First-principles data

third intermediate in the aqueous cleavage of the Si-N bond of Si(OSiH3)(NH2)2-NHSiH3 (a cluster model of silicon oxynitride) by HF with H3PO4, 3 further explicit waters, etchant at 1 mol/L, its parts already together, associative path; at this point: adduct by B3LYP-D4/C-PCM => Si–N distance to the leaving group 1.770 Å, d(Si–F) of the new bond 1.741 Å, angle θ between the newly formed bond and the bond to the leaving group (LG) 176 degrees
bare Si0.5Ge0.5(100), with buckled dimers (p(2×2)), Cl atom (bonded to Si, and to Si of the surface) of intact adsorbed Si2Cl6, coverage 0.82 per nm² by r2SCAN on r2SCAN+rVV10 geometries (remark: one random arrangement of the alloy; at best metastable, as a reacted form is lower) => ground-state q_Bader(Cl) -0.74 e, Cl Bader charge (core-hole state, incl. hole charge) -0.09 e, adsorbate Bader electron gain in the core-hole state (overstates charge transfer) 0.25
a-InGaO (In:Ga = 3:1), H atom (neighbours In at 1.80 Å (which has 5 O), In at 1.93 Å (6 O); nearest O at 2.34 and 2.44 Å) at interstitial H (charge -1; as H on metal; nearest metals In at 1.8 Å, In at 1.9 Å, In at 2.9 Å, In at 3.2 Å and In at 3.3 Å) by r²SCAN (remark: such values missed their lab check, which had only other elements; a learned potential made the glass; usually not the lowest form at this charge) => C_Q(²H) 0.082 MHz, asymmetry parameter η of the electric field gradient tensor 0.02
β-Ga2O3 (space group C2/m), Fe-Si pair (Fe_Ga–Si_Ga), lowest-energy configuration for each charge state by HSE06 (remark: the supercell may bias an open shell's anisotropy; its two charges lie on unlike sites or axes; not checked against measurements) => ε(+1/0) − E_VBM at ΔV/V = -1.5% (hydrostatic) 3.367 eV, ε(+1/0) − E_VBM at ΔV/V = +1.5% (hydrostatic) 3.269 eV, (+1/0) charge transition level above the VBM at -2% biaxial strain in the (001) plane 3.429 eV, (+1/0) charge transition level above the VBM at +2% biaxial strain in the (001) plane 3.087 eV, CTL (+1/0) referenced to the valence band edge at -1% strain, uniaxial loading along [100] 3.326 eV, CTL (+1/0) referenced to the valence band edge at +1% strain, uniaxial loading along [100] 3.307 eV
reaction Mo((CH3)3CN)2(N(CH3)2)2(g) + 2 AlH3(N(CH3)3)(g) → Mo(s) + 2 AlH3(g) + 6 CH3NCH2(g) + 3 C2H6(g) by r2SCAN+rVV10//rev-vdW-DF2 (remark: this method missed its lab check, putting depositions too far uphill) => ΔE_rxn (electronic) 8.59 eV, thermodynamic driving force as ΔG of reaction at 200 °C, each gas at 1 bar 1.66 eV, thermodynamic driving force as ΔG of reaction at 300 °C, each gas at 1 bar 0.39 eV, thermodynamic driving force as ΔG of reaction at 400 °C, each gas at 1 bar -0.87 eV
a-InGaZnO (In:Ga:Zn = 3:1:1), O atom (neighbours Ga at 1.86 Å (which has 4 O), In at 2.03 Å (4 O), Zn at 2.07 Å (4 O); 2.88 Å from the defect) at an O vacancy (charge +2; the missing O was bonded to 4 In; nearest metals In at 2.2 Å, In at 2.5 Å, In at 2.6 Å, In at 2.7 Å and In at 3.1 Å), broadening = 1 eV, energy calibrated to expt. ZnO peak by r2SCAN with half a core hole (remark: such values missed their lab check; a learned potential made the glass) => onset energy of the oxygen K-edge NEXAFS spectrum at the 0.25 Mb level 530.58 eV, O K-edge XAS centroid (528–548 eV) 538.50 eV, E_peak (O K-edge XAS, peak 1 of 3) 535.7 eV, energy of the 2nd of 3 maxima in the oxygen K-edge X-ray absorption spectrum 538.3 eV, E_peak (O K-edge absorption, peak 3 of 3) 541.6 eV
clean W(110), Br atom (bonded to 3 W of the surface; one of 2 alike) of reacted Br2 (split into 2 × Br (on W)), 0.88 nm⁻² coverage by r2SCAN+rVV10 (remark: other products may be lower) => shortest adsorbate–surface Br–W distance 2.64 Å, maximum Br–W bond distance to the substrate 2.72 Å, height z (z = 0 at the top heavy atom of the adsorbate-free surface) 2.1 Å
monoclinic ZrO2 (space group P21/c), Hf-O pair (Hf_Zr–O_i), q = -2 by r²SCAN => Bader charge of one O atom 1.5 Å from the defect center -1.28 e, Bader charge of one O atom 1.7 Å from the defect center -1.28 e, Bader charge of one O atom 2.0 Å from the defect center -1.36 e, Bader charge of one O atom 2.1 Å from the defect center -1.36 e, Bader charge of one Zr atom 2.1 Å from the defect center 2.64 e, Bader charge of one O atom 2.2 Å from the defect center -1.30 e
gaseous W(CO)2(NH3), name: amminedicarbonyltungsten by G0W0@ωB97X-D3(BJ)//ωB97X-D3(BJ) (remark: not checked against measurements) => negative of the energy of occupied level 7 relative to vacuum, counted from the highest, degenerate levels grouped 13.4 eV, negative of the energy of occupied level 8 relative to vacuum, counted from the highest, degenerate levels grouped 13.6 eV, negative of the energy of occupied level 9 relative to vacuum, counted from the highest, degenerate levels grouped 13.6 eV, negative of the energy of occupied level 10 relative to vacuum, counted from the highest, degenerate levels grouped 13.9 eV, negative of the energy of occupied level 11 relative to vacuum, counted from the highest, degenerate levels grouped 14.2 eV, negative of the energy of occupied level 12 relative to vacuum, counted from the highest, degenerate levels grouped 15.2 eV
cubic diamond (C), Zn on a lattice site, charge +1, spin 3/2, about Td symmetry, nucleus: C with 4 C at 1.53 to 1.54 Å, 2.33 Å from the atom with the most spin, mean of 12 alike by r2SCAN on HSE06 geometries (remark: in a test radical the isotropic part was over 25% off the all-electron value) => isotropic HFCC for ¹³C 8.75 MHz, anisotropic ¹³C HFC A_aniso (A∥ = A_iso + 2A_aniso) 1.95 MHz
a-InZnO (In:Zn = 2:1), Zn atom (bonded to 4 O at 1.95 to 2.03 Å), pristine structure from quench run 3 by r2SCAN with semicore states (remark: such values missed their lab check; a learned potential made the glass) => ⁶⁷Zn quadrupole coupling constant (C_Q) -8.4 MHz
sphalerite (ZnS), W interstitial defect, atoms exchanged with reservoirs of the pure elements by r2SCAN with HSE06 band edges (remark: a lower state may be missing; not checked against measurements) => E_form (EF at midgap) 5.76 eV, most stable charge state with the Fermi level at midgap 2 e
Hf diffusion along the (10-12)[1-210] symmetric tilt grain boundary in hcp Ru by RPBE (remark: the same calculation in r2SCAN missed its lab check) => diffusion barrier of the Hf_RuV_Ru pair along [1-210] 2.25 eV, diffusion barrier of the Hf_RuV_Ru pair along [10-1-1] 3.21 eV
a 4-atom Fe cluster on TiN(111), with a full layer of NH in the places of the next N, lowest form found, unreacted with the surface by r2SCAN+rVV10 (remark: this method missed its lab check; rests on an intact structure that is metastable against reacting with the surface; its magnetic state differs between methods; an idealized termination) => island binding energy per atom with respect to well-separated adatoms (> 0 if bound) 0.19 eV, energy required to detach a single atom from the cluster onto the bare surface as an isolated adatom 0.29 eV, energy per metal atom referenced to the bulk phase of the metal 1.82 eV, Eb = (E_slab + n E_atom − E_cluster/slab)/n 3.06 eV, energy cost of dividing into two surface-bound clusters with 2 and 2 atoms 0.74 eV
clean Ir(111), Cl atom (in Cl4W; bonded to W, and to Ir of the surface; one of 3 alike) of the adsorbed product of the step WCl5 → WCl4* + Cl*, 0.98 nm⁻² coverage by RPBE ΔSCF on r2SCAN+rVV10 geometries (remark: not checked against measurements; the product may have lower forms) => Cl 2p3/2 BE shift (after adding the work function of the surface without adsorbates, reference: Cl attached to H in HCl vapor) -3.36 eV
a-InGaZnO (In:Ga:Zn = 5:1:6), In atom (with a share of the trapped electrons; neighbours O at 2.11, 2.14, 2.20 and 2.38 Å; nearest metal Ga at 2.75 Å; 5.27 Å from the defect) at interstitial H (charge -1; as a hydroxyl; nearest metals Zn at 2.4 Å, Zn at 2.4 Å, Zn at 2.4 Å, Ga at 2.6 Å and In at 2.7 Å) by LAK ΔSCF on r2SCAN geometries (remark: not checked against measurements; a learned potential made the glass; it may ionize in a larger cell; metals trap two of the electrons, and in HSE06 such forms are almost never as stable as charge +1; includes a lasting rearrangement of the glass; without the cell's charged background, about 0.2 eV higher per unit of positive charge) => In 3d core-level binding energy shift relative to the In average in the defect-free film -0.57 eV